Calculated properties

formula & space group & case & functional & result & experimental value \\
\hline
IrPdGe & P4/nmm & - & DFT (r2SCAN) & lattice parameter a 3.891 Å; c 6.255 Å & - \\
Ta & Im-3m & Zr substituting for Ta, 6.25% Zr & DFT-PBEsol & lattice parameter a 3.297 Å; mean distance between the dopant and its 8 nearest neighbours 2.894 Å; relative change in volume per atom 1.346 % & - \\
TiSnSe4 & P2/m & - & rVV10 & lattice parameter a 5.980 Å; b-axis lattice constant 3.738 Å; c 6.758 Å; mass per unit volume 5.304 g/cm^3; avg. NN distance rNN 2.640 Å; cell angle beta (conventional cell) 90.29 ° & - \\
CdHgS2 & P3m1 & - & DFT-PBE & lattice parameter a 4.219 Å; c 6.866 Å; mass per unit volume 5.916 g/cm^3; avg. NN distance rNN 2.576 Å; shortest interatomic distance 2.569 Å & - \\
GaAl & Pm & - & DFT-PBEsol & lattice parameter a 4.960 Å; b-axis lattice constant 2.920 Å; c 9.412 Å & - \\
Rh2O3 & R-3c & nitrogen atom occupying an oxygen lattice site, 16.7% N doping & DFT (r2SCAN) & lattice parameter a 5.182 Å; c 13.64 Å; mean distance between the dopant and its 4 nearest neighbours 1.994 Å; relative change in volume per atom -0.686 % & - \\
InGaPAs & Cm & - & DFT-PBE & lattice parameter a 13.68 Å; b-axis lattice constant 4.125 Å; c 11.73 Å & - \\
hexagonal PtSn & - & silver atom occupying a platinum lattice site, 25% Ag doping & DFT (r2SCAN) & lattice parameter a 4.181 Å; c 5.552 Å; mean distance between the dopant and its 8 nearest neighbours 2.864 Å; relative change in volume per atom 3.244 % & - \\
MgSc2S4 & I41/amd & - & DFT (r2SCAN) & lattice parameter a 7.541 Å; c 10.66 Å & - \\
WMoSeTe3 & P3m1 & iodine atom occupying a tellurium lattice site (site 1 of 3), substituted fraction x = 1/12 & rev-vdW-DF2 & lattice parameter a 3.473 Å; c 13.80 Å; mean distance between the dopant and its 3 nearest neighbours 2.763 Å; relative change in volume per atom -0.250 % & - \\
Cu3Ni & Pm-3m & - & DFT-PBEsol & lattice parameter a 3.536 Å & - \\
CaRu2Ge2 & I4/mmm & - & DFT-PBE & lattice parameter a 4.285 Å; c 10.05 Å & - \\
Hg4GaVO8 & F222 & - & DFT-PBEsol & lattice parameter a 6.686 Å; b-axis lattice constant 10.57 Å; c 11.68 Å & - \\
AuI & P4_2/ncm & tellurium atom occupying an iodine lattice site, +3% equibiaxial strain parallel to (001), Te doping level 6.25% & PBE+D3(BJ) & lattice parameter a 4.398 Å; c 13.38 Å; mean distance between the dopant and its 2 nearest neighbours 2.572 Å; relative change in volume per atom -0.694 % & - \\
Sc3AlN4 & Pm-3m & - & DFT-PBE & lattice parameter a 4.436 Å; mass per unit volume 4.144 g/cm^3; avg. NN distance rNN 2.218 Å; average nearest-neighbor distance around Al (CN = 6) 2.218 Å & - \\
SbFeO3 & R3m & - & DFT-PBE & lattice parameter a 5.680 Å; c 7.235 Å & - \\
HfZrN2 & P4/mmm & tantalum atom occupying a zirconium lattice site, -0.8% biaxial strain in the (001) plane, 1/8 doping & DFT-PBEsol & lattice parameter a 3.173 Å; c 4.521 Å; mean distance between the dopant and its 6 nearest neighbours 2.220 Å; relative change in volume per atom -0.419 % & - \\
TaWMoN3 & P3m1 & Zr substituting for W, 1 in 4 & DFT-PBEsol & lattice parameter a 2.900 Å; c 8.547 Å; mean distance between the dopant and its 6 nearest neighbours 2.240 Å; relative change in volume per atom 1.309 % & - \\
tetragonal rutile VO2 & - & bismuth atom occupying a vanadium lattice site, substituted fraction x = 1/8 & DFT (r2SCAN) & lattice parameter a 4.599 Å; c 2.966 Å; mean distance between the dopant and its 6 nearest neighbours 2.232 Å; relative change in volume per atom 7.116 % & - \\
Ge2SiC & Cm & gallium atom occupying a germanium lattice site (next to 3 C and 1 Ge), 25% Ga doping & DFT-PBEsol & lattice parameter a 12.45 Å; b-axis lattice constant 3.402 Å & - \\
InTe & - & atomically thin sheet & DFT-PBEsol & lattice parameter a 4.278 Å; thickness t measured between outermost atomic centres 5.555 Å & - \\
HfTiSe4 & - & atomically thin sheet & DFT-PBE & lattice parameter a 3.661 Å; b-axis lattice constant 6.340 Å; avg. NN distance rNN 2.604 Å; thickness t measured between outermost atomic centres 3.166 Å; average nearest-neighbor distance around Se (CN = 3) 2.628 Å & - \\
β-Si3N4 & - & oxygen atom occupying a nitrogen lattice site (site 2 of 2), 4.17% O doping & DFT-PBEsol & lattice parameter a 7.637 Å; c 2.921 Å; mean distance between the dopant and its 3 nearest neighbours 1.805 Å; relative change in volume per atom 0.559 % & - \\
CoCuAl2 & P4/mmm & - & DFT-PBE & lattice parameter a 2.887 Å; c 6.001 Å & - \\
SnSi3 & P3m1 & - & DFT (LDA) & lattice parameter a 3.986 Å; c 6.622 Å; mass per unit volume 3.699 g/cm^3; avg. NN distance rNN 2.401 Å; average nearest-neighbor distance around Si (CN = 4) 2.436 Å & - \\
InGa3P4 & Cm & - & DFT-PBE & lattice parameter a 14.74 Å; b-axis lattice constant 3.958 Å; c 6.869 Å; mass per unit volume 4.189 g/cm^3; avg. NN distance rNN 2.406 Å; cell angle beta (conventional cell) 117.6 ° & - \\
TiSiO4 & Cmmm & boron atom occupying a silicon lattice site, substituted fraction x = 1/4 & DFT-PBEsol & lattice parameter a 6.250 Å; b-axis lattice constant 6.375 Å; c 2.801 Å; mean distance between the dopant and its 6 nearest neighbours 2.026 Å; relative change in volume per atom 2.017 % & - \\
SiC & P3m1 & - & DFT-PBE & lattice parameter a 3.098 Å; c 7.867 Å & - \\
Ga4PAs3 & Cm & - & DFT-PBE & lattice parameter a 13.33 Å; b-axis lattice constant 4.023 Å; c 6.960 Å; cell angle beta (conventional cell) 100.1 ° & - \\
Tl3SbS4 & I-43m & - & DFT-PBE & lattice parameter a 7.887 Å; mass per unit volume 5.843 g/cm^3; avg. NN distance rNN 2.694 Å; average nearest-neighbor distance around Tl (CN = 4) 3.221 Å & Tl3SbS4 (P1): density 6.45 g/cm³ (X-ray density, X-ray diffraction) \\
Hf3ZrSe8 & P2/m & - & r2SCAN+D3(BJ) & lattice parameter a 6.193 Å; b-axis lattice constant 3.759 Å; c 13.00 Å & - \\
SnSSe & P3m1 & Cl substituting for S (site 2 of 2), 1 in 8 & PBE+D3(BJ) & lattice parameter a 3.774 Å; c 11.81 Å; mean distance between the dopant and its 3 nearest neighbours 2.781 Å; relative change in volume per atom 1.169 % & - \\